First-principles data

## CsOs2P2 (space group I4/mmm)
r2SCAN+rVV10 results
D_calc: 8.58 g cm⁻³
atomisation energy per atom: 5.46 eV atom⁻¹
DOS at E_F: 0.47 per eV per atom

## cubic BaFeO3 (space group Pm-3m, #221)
r²SCAN results
D_calc: 6.55 g cm⁻³
energy relative to competing phases: 67 meV/atom
atomisation energy per atom: 5.24 eV atom⁻¹
DOS at E_F: 0.11 per eV per atom
experiment: BaFeO3 (perovskite type): density 6.303 g/cm³ (X-ray cell volume)

## dysprosium gallium telluride (DyGa3Te4) (space group P2/m, #10)
r²SCAN results
volume per atom: 32 Å^3/atom

## MoS2 (dopant: Nb, doping density: 10^19/cm³, growth: 700 °C at anion share 0)
Our DFT code (r2SCAN) results
log10 of the hole concentration in cm⁻³: 18.46
acceptor ionization energy: 0.0980 eV
supersaturation expressed as a chemical potential difference: -0.338 eV

## ZnTe–CdTe alloy (20% CdTe) doped with Li to 10^18.9 cm⁻³ and grown at 950 °C at anion share 1
VASP (PBEsol with hybrid band edges) results
log10 of the hole concentration in cm⁻³: 18.45
acceptor ionization energy: 0.0457 eV
supersaturation expressed as a chemical potential difference: -0.415 eV

## MoS2–WS2 alloy (20% WS2) doped with Nb to 10^17.5 cm⁻³ and grown at 1025 °C at anion share 0.7
Our DFT code (r2SCAN) results
remark: in holes, at the solubility limit
log10 of the doping limit in cm⁻³: 20.77

## cobalt aluminum oxide (CoAl3O6) (space group R3, #146), (01-12) face, no spin
r²SCAN results
surface energy per unit area: 1.9 J/m²

## Al Σ5(310) GB with Y
GGA-PBE results
grain boundary energy: -0.417 J/m²
interface separation work (W_sep): 2.06 J/m²
E_seg (weakest-bound solute): -1.41 eV
grain-boundary expansion e_GB: 1.15 Å

## LiClO3 (space group R-3, #148)
optB86b-vdW results
volume per atom: 12 Å^3/atom

## YCuCl4 (space group I41/a)
r²SCAN results
formation energy per atom: -1.9 eV atom⁻¹

## wurtzite (2H) AlGaN2 layer 10 µm thick with a dopant density of 2 × 10^15 cm^-3
Quantum ESPRESSO (PBE) results
V_BD: 2460 V
peak E-field at breakdown: 2.66 MV/cm
log10 tunnel current at BV: -6.58 A/cm²
minimum hole energy for impact ionisation: 3.90 eV

## barium lanthanum zinc oxide (BaLa2ZnO5) (space group I4/mcm, #140)
r²SCAN results
D_calc: 6.74 g cm⁻³
energy relative to competing phases: -18 meV/atom
atomisation energy per atom: 5.91 eV atom⁻¹

## sodium magnesium scandium bromide (NaMgScBr6) (space group C2, #5)
r2SCAN+rVV10 results
formation energy per atom: -1.8 eV atom⁻¹

## RhO2 (space group P42/mnm)
r²SCAN results
volume per atom: 10 Å^3/atom

## Ir Σ5(310) GB with Ca
GGA-PBE results
grain boundary energy: -0.180 J/m²
GB segregation energy: -2.64 eV per solute
embrittling energy: 1.10 eV per solute
E_seg (weakest-bound solute): -2.64 eV

## Cu2O (dopant: Li, doping density: 10^15.1/cm³, growth: 630 °C at anion share 1)
Our DFT code (r2SCAN) results
log₁₀(compensating charge density/cm⁻³): 14.02

## F adsorbed on the Si-terminated 3C-SiC(111) surface strained by −1%
VASP (PBE) results
energy of grafting: -1.13 eV per site
E_vac − E_VBM: 8.39 eV
E_vac − E_CBM: 7.11 eV

## (100)-oriented perovskite CsCaF3 surface
r2SCAN+rVV10 results
surface energy per unit area: 0.5 J/m²

## Zn2GaSe3Cl (space group P1)
DFT-LDA results
D_calc: 4.93 g cm⁻³

## tungsten molybdenum germanide (W7Mo2Ge) (space group P4/nmm, #129)
r²SCAN results
formation energy per atom: 0.0 eV atom⁻¹

## potassium cadmium chloride (KCdCl3) (space group Pnma, #62)
r2SCAN+rVV10 results
calculated E_gap: 4.3 eV

## (100)-oriented Rb4LiSiO4 surface (space group I-4, #82)
GGA-PBE results
surface energy per unit area: 0.0 J/m²

## lanthanum platinum silicide (LaPt2Si2) (space group P4/nmm, #129), (101) face
r²SCAN results
E_vac − E_F: 3.0 eV

## lanthanum rhodium phosphide (LaRhP) (space group I41md, #109), (112) face
r²SCAN results
surface energy per unit area: 1.1 J/m²